Computed values

At the r2SCAN level, RbPd2Tl (R-3m) shows a formation energy of -0.2 eV/atom.
At the r2SCAN+rVV10 level, WO2F2 (R3m) shows a magnetic moment of 0.0 μB/atom.